Simulation summary

formula  symmetry  system  functional  result  experimental value
MoO<sub>2</sub>Cl<sub>2</sub> (molybdenum(VI) dichloride dioxide)  -  nitrogen atom occupying an oxygen lattice site (site 2 of 2) in a sheet, 1/8 substitution  r2SCAN  total magnetization of the cell 1 μ_B; largest local magnetic moment (spin contribution) 0.408 μ_B  -
orthorhombic InSn  Pmmn, No. 59  (001) facet, 6.7 Å thick film  HSE06  calculated electronic band gap 0.00 eV  bulk InSn (phase not stated): band gap 0 eV (a metal, no gap)